Computed values

transition state in the aqueous cleavage of the Si-O bond of Si(CH3)3-OSiH3 (a cluster model of a low-k organosilicate) by HF with H3PO4, 3 further explicit waters, etchant at 1 mol/L, its parts already together, direct path with no adduct; at this point: Si-F forms, Si-O breaks and 4 H transfers
functional: ωB97M-V/SMD//B3LYP-D4
WBI of the Si–O bond to the leaving group: 0.43
partial charge on the central Si from IAO population analysis: 1.53 e
leaving O atom charge (IAO): -0.96 e
Wiberg bond index of the forming Si–F bond: 0.30

second transition state in the aqueous cleavage of the Si-O bond of Si(NHSiH3)(OSiH3)(OH)-OSiH3 (a cluster model of silicon oxynitride) by acid hydrolysis with H3O⁺, 3 further explicit waters, etchant at 1 mol/L, associative path; at this point: H transfer
functional: ωB97M-V/SMD//B3LYP-D4
WBI of the Si–O bond to the leaving group: 0.70
partial charge on the central Si from IAO population analysis: 1.86 e
leaving O atom charge (IAO): -1.01 e

third transition state in the aqueous cleavage of the Si-O bond of SiF2-O in the ring SiF2O(SiH2O)3 (a cluster model of SiO2) by F⁻, 3 further explicit waters, etchant at 1 mol/L, associative path; at this point: 3 H transfers
functional: ωB97M-V/SMD//B3LYP-D4
WBI of the Si–O bond to the leaving group: 0.46
partial charge on the central Si from IAO population analysis: 1.91 e
leaving O atom charge (IAO): -0.98 e

intermediate state in Si-O bond cleavage by HF2⁻(aq) in SiO2 represented by the cluster Si(OH)3-OSi(OH)3, 4 further explicit waters, etchant at 1 mol/L, associative path; at this point: adduct
functional: ωB97M-V/SMD//B3LYP-D4
WBI of the Si–O bond to the leaving group: 0.67
partial charge on the central Si from IAO population analysis: 1.91 e
leaving O atom charge (IAO): -1.03 e
Si–F Wiberg index for the newly created bond: 0.46